First-principles data

SnPdS (space group No. 29) by PBEsol → lattice parameter a 6.123 Å, lattice parameter b 6.116 Å, c-axis length 6.092 Å, ρ 7.488 g cm⁻³, average nearest-neighbor distance ⟨dNN⟩ 2.473 Å, shortest interatomic distance 2.451 Å
Sc4KCs3Te8 (space group No. 44) by r2SCAN → ρ 4.789 g cm⁻³, average nearest-neighbor distance ⟨dNN⟩ 3.153 Å, lattice parameter a 4.347 Å, lattice parameter b 34.75 Å, c-axis length 7.523 Å, mean nearest-neighbour (NN) distance of cesium for a coordination number of 6 3.746 Å
Al2Ru (space group No. 70), bromine on the ruthenium site, sublattice concentration 1/8 by HSE06 (remark: doubtful: it includes the strain energy of another functional's geometry) → substitutional energy 7.25 eV
BiRu2Ba3O9 (space group No. 164), boron on the oxygen site (next to 1 Ru), sublattice concentration 1/18 by SevenNet-0 (machine-learned potential) → substitutional energy 5.37 eV
AlFeCu2O4(11-20) slab (space group No. 164), thickness t = 7.0 Å by r2SCAN+rVV10 (remark: doubtful: it includes the strain energy of another functional's geometry) → γ_surf 1.40 J/m2
SnPtTi6 (space group No. 200), zinc on the platinum site, sublattice concentration 1/4 by r2SCAN+SOC → substitutional energy 2.09 eV
SnGe2Si7 (space group No. 1), neutral silicon-site vacancy (site 2 of 7), 30-site supercell, all Δμ = 0 relative to the elemental phases by HSE06 (remark: doubtful: it includes the strain energy of another functional's geometry) → defect formation enthalpy ΔHf 2.66 eV
Ba3Ga2Si4 (space group C2/m), (001) surface, 8.8 Å film by r2SCAN+SOC → theoretical electronic band gap 0.00 eV
Au (space group I4/mmm), Ga substituting for Au, 1 in 36 by r2SCAN → mean density of states in a window of roughly ±0.4 eV centred on EF 0.276 states/eV per atom
Pt2HfMgAs2 (space group No. 122) by PET-OMAD-S (machine-learned potential) → single-crystal elastic constant C44 47.95 GPa, frequency of the highest optical mode at Γ in the computed cell 252.1 cm-1, ν (Hill average) 0.372, longitudinal sound velocity vl (polycrystalline) 3.867 km s⁻¹, transverse elastic wave velocity in the polycrystal 1.746 km s⁻¹, Debye temperature ΘD from the average sound velocity 219.7 K
Nb3ZrCN3 (space group No. 156), oxygen on the nitrogen site (site 1 of 3), sublattice concentration 1/12 by PBEsol → mean density of states in a window of roughly ±0.4 eV centred on EF 0.364 states/eV per atom
BiZnZr6Sb (space group No. 174) by optB88-vdW → mean density of states in a window of roughly ±0.4 eV centred on EF 0.791 states/eV per atom